{"formula": "Dy2O3", "sg": "Ia-3", "case": "Pt on Dy's site, on the 24d site with 6 O neighbours at a mean 2.28 Å", "xc": "r²SCAN with HSE06 band edges", "remark": "spin-orbit coupling matters here, and is left out; less sure for a partly filled d or f shell; the carriers may be the host's own; a charge may not be stable; the host's gap may be too narrow", "trap level Et − Ev (3+/2+) [eV]": 0.43, "trap depth Ec − Et (3+/2+) [eV]": 5.02}
{"formula": "NO on Se's site in free-standing monolayer InSe", "xc": "dielectric-dependent range-separated hybrid r²SCAN", "remark": "such values missed their lab check", "trap level Et − Ev (1+/0) [eV]": 1.02, "trap depth Ec − Et (1+/0) [eV]": 2.16, "(+1/0) charge transition level relative to the vacuum level [eV]": -5.92, "trap level Et − Ev (0/1-) [eV]": 1.61, "trap depth Ec − Et (0/1-) [eV]": 1.57, "(0/-1) charge transition level relative to the vacuum level [eV]": -5.34}
{"formula": "aqueous Mo-O scission with HF2⁻ as the etching species (MoO2(OH)-OMoO2OH cluster for MoO3)", "case": "no additional explicit H2O molecules, 1 mol/L etchant, path in which the incoming group first binds to the metal", "xc": "r²SCAN-D4/SMD//B3LYP-D4", "remark": "this method missed its lab check; includes the metal's uptake of water; the metal may hold too few waters; with so few waters the separated reactants lie too high, so the etchant seems too reactive; forms with a further bridge, which can be much lower, were left out", "Gibbs free energy of association of the separated reactants into the reactant complex at 25 °C [kJ/mol]": -34.2, "activation free energy from the separated reactants to the first transition state (Mo–F bond formation) at 25 °C [kJ/mol]": -21.7, "ΔG of the intermediate vs. separated reactants (bond intact, new ligand other than H2O on the metal, 25 °C) [kJ/mol]": -38.4, "Gibbs energy of the second transition state relative to the separated reactants (Mo-F forms, Mo-O breaks and H transfer, 25 °C) [kJ/mol]": -33.6, "relative Gibbs energy of the post-reaction complex (25 °C, separated reactants as zero) [kJ/mol]": -45.1}
{"formula": "gaseous Fe(CO)2(NO)", "case": "name: dicarbonyl(nitrosyl)iron", "xc": "binary-encounter-Bethe (BEB) theory on G0W0 levels//ωB97X-D3(BJ)", "remark": "not checked against measurements; spin-contaminated", "electron-impact total ionization cross section (TICS) at 50 eV [Å²]": 11.6, "electron-impact total ionization cross section (TICS) at 70 eV [Å²]": 13.0, "electron-impact total ionization cross section (TICS) at 100 eV [Å²]": 13.4, "electron-impact total ionization cross section (TICS) at 200 eV [Å²]": 11.9, "electron-impact total ionization cross section (TICS) at 500 eV [Å²]": 7.68, "electron-impact total ionization cross section (TICS) at 1000 eV [Å²]": 4.86}
{"formula": "6-atom Au nanocluster on a bare rutile TiO2(110) support", "case": "best structure from the search, no reaction with the substrate", "xc": "r²SCAN+rVV10", "remark": "this method missed its lab check; depends on the slab's thickness", "energy gain per atom on clustering of isolated adatoms (positive if clustering is favorable) [eV]": 1.53, "E_detach (one atom to an isolated adatom) [eV]": 1.56, "energy per atom relative to the bulk metal [eV]": 1.25, "average binding energy per atom of the supported cluster, free-atom reference (positive = bound) [eV]": 2.57, "ΔE of fission into supported clusters of size 4 and 2 [eV]": 0.73, "ΔE of fission into supported clusters of size 3 and 3 [eV]": 1.61}
{"formula": "a-GaZnO (Ga:Zn = 5:1)", "case": "Ga atom (with a share of the trapped electrons; neighbours O at 1.88, 1.92 and 1.95 Å; nearest metal Ga at 2.49 Å; 4.66 Å from the defect) at interstitial H (charge -1; as a hydroxyl; nearest metals Ga at 2.4 Å, Ga at 2.5 Å, Ga at 2.6 Å, Ga at 2.6 Å and Ga at 2.9 Å)", "xc": "DFT (r2SCAN)", "remark": "such values missed their lab check; a learned potential made the glass; metals trap two of the electrons; includes a lasting rearrangement of the glass; the sign means little, as η is near 1", "⁷¹Ga quadrupolar coupling constant C_Q [MHz]": 15.5, "η (EFG)": 0.92}
{"formula": "CuCl(110)", "case": "ligand transfer Cl* + Si(CH3)3(NMe2) → NMe2* + SiCl(CH3)3, which hands NMe2 to a top Cu atom (originally bonded to 3 Cl), 1.60 nm² cell", "xc": "rev-vdW-DF2//r²SCAN+rVV10", "remark": "r2SCAN+rVV10 missed its lab check on barriers; other bonds change too; the product has a lower form; the whole slab distorted, so it may not be the real surface", "largest cumulative energy rise from any state to a later one on the reaction and desorption pathway [eV]": 1.92}
{"formula": "a free-standing (001) film of 6 cation layers cut from monoclinic (P21/c) ZrO2", "case": "2×1 cell, bare, doped with 1 Al for Zr and 1 interstitial H per 54 Å² cell, dopants in the second cation layer", "xc": "one-shot HSE06 on r²SCAN+rVV10 orbitals and geometries", "remark": "the same calculation in r2SCAN+rVV10 missed its lab check", "dopant segregation energy referenced to the central layers of the film (negative values favour segregation) [eV per Al]": -0.852}
{"formula": "uncovered (111) face of iridium", "case": "C atom (in C10H9Co2O4; bonded to 3 H and C; one of 3 alike) of reacted dicobalt hexacarbonyl tert-butylacetylene (split into C10H9Co2O4 (on Ir), 2 × CO (on Ir) and H (on Ir)), at a coverage of 0.63/nm²", "xc": "r²SCAN on r²SCAN+rVV10 geometries", "remark": "other products may be lower; a charge-transfer final state, so the main line may lie higher", "final-state partial charge on C from Bader analysis, including the charge of the core hole [e]": -1.08, "number of electrons gained by the adsorbate on core-hole formation from Bader analysis, which overestimates the charge transfer": 0.64}
{"formula": "monoclinic ZrO2", "sg": "P21/c, monoclinic", "case": "F_O–Nb_Zr pair, charge +1, spin 1/2, on the O site with 3 Zr at a mean 2.09 Å, about C1 symmetry, nucleus: Zr with 7 O at 2.05 to 2.26 Å, 3.4 Å from the atom with the most spin", "xc": "hybrid DFT (HSE06)", "remark": "hardly checked against measurements for such a metal; the isotropic part is numerically unsure by about 3 MHz; the isotropic part lacks core polarization", "⁹¹Zr hyperfine interaction tensor eigenvalue closest to zero [MHz]": -9.42, "A(⁹¹Zr) principal value (middle in magnitude) [MHz]": -10.4, "zirconium-91 principal hyperfine coupling (largest in magnitude) [MHz]": -11.8}
{"formula": "reaction ScCp2* + AlH3Cl* → ScHCp2* + AlH2Cl* on Al/Sc-terminated Al3Sc(111)", "xc": "harmonic transition-state theory on rev-vdW-DF2", "remark": "this method missed its lab check on barriers; an adsorbate's ring lies on the surface, and has nearly left its metal; only an estimate, as no saddle converged", "log10 of the backward rate constant in site⁻¹ s⁻¹ at 300 °C and unit coverages": 8.2}
{"formula": "unpassivated (0001) face of hexagonal La2O3", "case": "ordered monolayer of the amine C8H19N (R-NH2 → RNH2*, R = octyl), 2-molecule cell, 4.99 molecules/nm²", "xc": "rev-vdW-DF2", "remark": "this kind of calculation missed its lab check; such tilts were far too large", "mean tilt angle θ of the tails relative to the surface normal [°]": 41}